Computed values

According to MGGAC, orthorhombic CuTa5 in Cmmm, orthorhombic has a density of states within about 0.2 eV of the Fermi level of 0.624 states/eV per atom. At the r2SCAN+SOC level, RhPtGe in F-43m shows a density of states within about 0.2 eV of the Fermi level of 0.354 states/eV per atom. According to r2SCAN+SOC, trigonal Zr2Ta4C3 in P31m, trigonal has a density of states within about 0.2 eV of the Fermi level of 0.673 states/eV per atom. At the OFR2 level, CaAg3B in P-6m2 shows a density of states within about 0.2 eV of the Fermi level of 0.394 states/eV per atom. According to WC, tetragonal Ir2CaSiGe in I4mm, tetragonal (biaxially strained by +2% in the (100) plane) has a density of states within about 0.2 eV of the Fermi level of 0.290 states/eV per atom, an energy relative to the unstrained cell of 10.04 meV/atom and a mean in-plane stress, positive in tension of 4.642 GPa. At the DFT-PBEsol level, hexagonal Cu2Ca2PAs in P-6m2, hexagonal (+1.6% axial strain along [1-100] at fixed cross-section) shows a density of states within about 0.2 eV of the Fermi level of 0.152 states/eV per atom, an energy relative to the unstrained cell of 2.714 meV/atom and a uniaxial stress, positive in tension of 2.878 GPa. According to N12, tetragonal GaAgGe5 in P4/mmm, tetragonal has a density of states within about 0.2 eV of the Fermi level of 0.344 states/eV per atom. At the DFT-r2SCAN level, SrCdZnSi2 in I-4m2 shows a density of states within about 0.2 eV of the Fermi level of 0.165 states/eV per atom, a Drude plasma energy (mean over directions) of 3.707 eV, a Drude plasma energy (in the basal plane) of 3.963 eV, a Drude plasma energy (along c) of 3.133 eV, a resistivity times mean free path, ρλ (mean over directions) of 31.85 10⁻¹⁶ Ω m² and a resistivity times mean free path, ρλ (in the basal plane) of 28.53 10⁻¹⁶ Ω m². According to DFT-HSE06, hexagonal NiIrTa in P63/mmc, hexagonal has a density of states within about 0.2 eV of the Fermi level of 0.188 states/eV per atom, a shear modulus (Hill average) of 115.9 GPa, a Young's modulus (Hill average) of 307.7 GPa, an elastic constant C11 of 480.5 GPa, an elastic constant C12 of 283.0 GPa and an elastic constant C13 of 140.7 GPa. According to DFT-r2SCAN, tetragonal In3CuPd4 in P4/mmm, tetragonal has a density of states within about 0.2 eV of the Fermi level of 0.336 states/eV per atom. According to HISS+SOC, orthorhombic In3SbTe2 in Immm, orthorhombic (under 0.5 GPa pressure) has a density of states within about 0.2 eV of the Fermi level of 0.241 states/eV per atom. According to mBEEF, Fe2SnGe in Fm-3m has a density of states within about 0.2 eV of the Fermi level of 0.199 states/eV per atom and a mean Fermi velocity of 5.561 10⁵ m/s. At the DFT-r2SCAN level, tetragonal HfTi3CN3 in I4mm, tetragonal shows a density of states within about 0.2 eV of the Fermi level of 0.340 states/eV per atom. According to HSE12, Heusler ZrPd2Al in Fm-3m has a density of states within about 0.2 eV of the Fermi level of 0.501 states/eV per atom and a mean Fermi velocity of 5.232 10⁵ m/s. According to WC, TiMoSi4 in P4/mmm has a density of states within about 0.2 eV of the Fermi level of 0.335 states/eV per atom. At the DFT-r2SCAN level, cubic CoV in Pm-3m, cubic (at the lattice parameters of VRu) shows a density of states within about 0.2 eV of the Fermi level of 0.501 states/eV per atom, a mean Fermi velocity of 2.711 10⁵ m/s, a spin polarisation near the Fermi level of 73.08 % and a largest spin moment on one atom of 1.677 μB. According to revTPSS, tetragonal Ga2ScYN4 in P4/mmm, tetragonal (at the lattice parameters of YScIn2N4) has a density of states within about 0.2 eV of the Fermi level of 0.130 states/eV per atom. At the DFT (LDA) level, tetragonal ZnCuTi4 in P4/mmm, tetragonal shows a density of states within about 0.2 eV of the Fermi level of 0.924 states/eV per atom. At the r2SCAN+rVV10 level, CrB-type AlHf shows a density of states within about 0.2 eV of the Fermi level of 0.511 states/eV per atom and a mean Fermi velocity of 5.261 10⁵ m/s. At the DFT-r2SCAN level, hexagonal Gd2Cu2GeSn in P-6m2, hexagonal shows a density of states within about 0.2 eV of the Fermi level of 0.287 states/eV per atom, a spin polarisation near the Fermi level of 57.92 %, a shear modulus (Hill average) of 49.57 GPa, a Young's modulus (Hill average) of 124.2 GPa, an elastic constant C11 of 179.5 GPa and an elastic constant C12 of 61.27 GPa. According to DFT-HSE06, YAl in Pm-3m has a density of states within about 0.2 eV of the Fermi level of 0.270 states/eV per atom and a mean Fermi velocity of 7.424 10⁵ m/s. At the rev-vdW-DF2 level, Co2Sn3Pb in Fmm2 shows a density of states within about 0.2 eV of the Fermi level of 0.573 states/eV per atom. According to rSCAN, rhombohedral YCaSbS in R3m, rhombohedral has a density of states within about 0.2 eV of the Fermi level of 0.044 states/eV per atom. At the DFT-r2SCAN level, orthorhombic GaZn2CuBa in Imm2, orthorhombic shows a density of states within about 0.2 eV of the Fermi level of 0.446 states/eV per atom, a Drude plasma energy (mean over directions) of 4.321 eV and a resistivity times mean free path, ρλ (mean over directions) of 17.63 10⁻¹⁶ Ω m². According to rVV10, trigonal TiPtTe3S in P3m1, trigonal (at the lattice parameters of PtPdTe3S) has a density of states within about 0.2 eV of the Fermi level of 0.660 states/eV per atom, a spin polarisation near the Fermi level of 66.17 % and a largest spin moment on one atom of 0.348 μB. According to DFT-r2SCAN, hexagonal Ti3Zr3Ge2As in P-62m, hexagonal (biaxially strained by +1% in the (0001) plane) has a density of states within about 0.2 eV of the Fermi level of 0.359 states/eV per atom, an energy relative to the unstrained cell of 2.181 meV/atom and a mean in-plane stress, positive in tension of 2.161 GPa. According to DFT (LDA), orthorhombic Ti3Ge4Si2 in C222, orthorhombic has a density of states within about 0.2 eV of the Fermi level of 0.455 states/eV per atom. According to WC, cubic CoNb3 in Pm-3n, cubic has a density of states within about 0.2 eV of the Fermi level of 0.872 states/eV per atom. According to MS0, rhombohedral Cr3N2 in R-3m, rhombohedral has a density of states within about 0.2 eV of the Fermi level of 0.682 states/eV per atom. At the DFT-r2SCAN level, SrPdAlSi2 in I-4m2 shows a density of states within about 0.2 eV of the Fermi level of 0.231 states/eV per atom, a Drude plasma energy (mean over directions) of 4.436 eV, a Drude plasma energy (in the basal plane) of 4.770 eV, a Drude plasma energy (along c) of 3.677 eV, a resistivity times mean free path, ρλ (mean over directions) of 19.63 10⁻¹⁶ Ω m² and a resistivity times mean free path, ρλ (in the basal plane) of 17.59 10⁻¹⁶ Ω m². According to DFT-PBEsol, orthorhombic Mo5Nb in Cmmm, orthorhombic has a density of states within about 0.2 eV of the Fermi level of 0.541 states/eV per atom, a shear modulus (Hill average) of 114.6 GPa, a Young's modulus (Hill average) of 300.2 GPa, a Poisson's ratio (Hill average) of 0.310, a longitudinal speed of sound in a polycrystal of 6.406 km/s and a transverse speed of sound in a polycrystal of 3.364 km/s. At the DFT-HSE06 level, TiRuAl in P-62m shows a density of states within about 0.2 eV of the Fermi level of 0.699 states/eV per atom.